Simulation summary

Q: What does HISS give for Sc2ZnGa in Fm-3m?
A: The calculated band gap is 0.00 eV.

Q: What does PET-OMat-S (machine-learned potential) give for LuSc3C3 in Cc?
A: The shear modulus (Hill average) is 46.59 GPa, the Young's modulus (Hill average) is 119.0 GPa, the highest zone-centre vibration of the computed cell is 581.5 cm⁻¹, the energy of mixing from Sc4C3 and Lu4C3 in the I-43d structure is 9.056 meV/atom, the Poisson's ratio (Hill average) is 0.277 and the longitudinal speed of sound in a polycrystal is 5.116 km/s.